First-principles data

Ni2 Rh1 Sn1 in P4/mmm
functional: r2SCAN
density of states within about 0.2 eV of the Fermi level: 0.602 states/eV per atom
mean Fermi velocity: 3.063 10⁵ m/s
spin polarisation near the Fermi level: -30.80 %
largest spin moment on one atom: 0.523 μB

Pb2CSn in Ama2, +1.5% biaxial strain in the (001) plane, other dimensions held
functional: GAM
density of states within about 0.2 eV of the Fermi level: 0.330 states/eV per atom

Mn1 N2 Pd1 in I4̄2d, same cell size and shape as MnNiN₂
functional: SCAN+rVV10
density of states within about 0.2 eV of the Fermi level: 0.562 states/eV per atom

Fe4 Ga2 Ni1 in R3̄m, +1.5% biaxial strain parallel to (0001)
functional: PBEsol
density of states within about 0.2 eV of the Fermi level: 0.514 states/eV per atom
spin polarisation near the Fermi level: 3.71 %
largest spin moment on one atom: 2.197 μB
mean in-plane stress, positive in tension: 6.114 GPa

Au3 Ta5 in P4/mmm, same cell size and shape as Zr₅Au₃
functional: PBEsol
density of states within about 0.2 eV of the Fermi level: 1.347 states/eV per atom

Pt4NiAl2Si3 in Amm2
functional: HISS
remark: doubtful
density of states within about 0.2 eV of the Fermi level: 0.220 states/eV per atom

Pt2Si3 in P63/mmc, +1% uniaxial strain along [11-20], other dimensions held
functional: LDA (VWN)
density of states within about 0.2 eV of the Fermi level: 0.309 states/eV per atom

Ag1 Cu1 Ge1 Te4 Zn1 in I4̄, +2% biaxial strain parallel to (001)
functional: PBEsol
density of states within about 0.2 eV of the Fermi level: 0.122 states/eV per atom
energy relative to the unstrained cell: 3.503 meV/atom
mean in-plane stress, positive in tension: 1.000 GPa

Pt7 Zr1 in Fm3̄m, +1.5% [111] uniaxial strain
functional: PBEsol
density of states within about 0.2 eV of the Fermi level: 0.998 states/eV per atom
energy relative to the unstrained cell: 2.823 meV/atom
uniaxial stress, positive in tension: 3.954 GPa

Cu4Al3 in Immm
functional: r2SCAN
density of states within about 0.2 eV of the Fermi level: 0.166 states/eV per atom

Ta2PtSi2 in Immm
functional: r2SCAN
density of states within about 0.2 eV of the Fermi level: 0.285 states/eV per atom
shear modulus (Hill average): 115.8 GPa
Young's modulus (Hill average): 298.7 GPa
Poisson's ratio (Hill average): 0.290
longitudinal speed of sound in a polycrystal: 5.393 km/s
transverse speed of sound in a polycrystal: 2.932 km/s

H4 Sr1 Ti1 in R3̄m, P = 6 GPa
functional: PBEsol
density of states within about 0.2 eV of the Fermi level: 0.334 states/eV per atom

Ba1 F5 Pd1 in Immm, +1% biaxial strain parallel to (001)
functional: OFR2
density of states within about 0.2 eV of the Fermi level: 0.090 states/eV per atom

Ba3 N1 in Cmme
functional: r²SCAN+D3(BJ)
density of states within about 0.2 eV of the Fermi level: 1.043 states/eV per atom

B4 Fe2 Zr1 in Immm, same cell size and shape as TaFe₂B₄
functional: r2SCAN
density of states within about 0.2 eV of the Fermi level: 0.577 states/eV per atom
spin polarisation near the Fermi level: -62.42 %
largest spin moment on one atom: 1.595 μB

Fe6 Ga1 Tl1 in P4/mmm
functional: HSE06
density of states within about 0.2 eV of the Fermi level: 0.365 states/eV per atom
spin polarisation near the Fermi level: -35.08 %
largest spin moment on one atom: 2.977 μB

Ni2Ag2In5Bi in P3m1, +3% biaxial strain in the (0001) plane
functional: AM05
density of states within about 0.2 eV of the Fermi level: 0.457 states/eV per atom

Ba1 P1 Pt2 in I4₁/amd, +4.5% biaxial strain parallel to (110)
functional: r²SCAN+SOC
density of states within about 0.2 eV of the Fermi level: 0.317 states/eV per atom

Nb6 Ta1 Zr1 in Amm2
functional: r2SCAN
density of states within about 0.2 eV of the Fermi level: 1.430 states/eV per atom
shear modulus (Hill average): 29.83 GPa
Young's modulus (Hill average): 84.29 GPa
Poisson's ratio (Hill average): 0.413
longitudinal speed of sound in a polycrystal: 4.662 km/s
transverse speed of sound in a polycrystal: 1.794 km/s

Al5 S4 Si1 in I4/m, P = 12 GPa
functional: MGGAC
density of states within about 0.2 eV of the Fermi level: 0.241 states/eV per atom

C4 Ge1 Si5 in Imm2, +1% [100] uniaxial strain
functional: LAK
density of states within about 0.2 eV of the Fermi level: 0.068 states/eV per atom

Br6 K2 Ta1 in Fm3̄m, -0.75% biaxial strain parallel to (001)
functional: MS2
density of states within about 0.2 eV of the Fermi level: 0.985 states/eV per atom

Ag1 Pt2 Ru3 in Cm, -1% biaxial strain parallel to (001)
functional: r2SCAN
density of states within about 0.2 eV of the Fermi level: 1.042 states/eV per atom
energy relative to the unstrained cell: 4.703 meV/atom
mean in-plane stress, positive in tension: -5.241 GPa

Ca2 N1 in R3̄m
functional: vdW-DF3-opt2
density of states within about 0.2 eV of the Fermi level: 0.309 states/eV per atom
mean Fermi velocity: 4.477 10⁵ m/s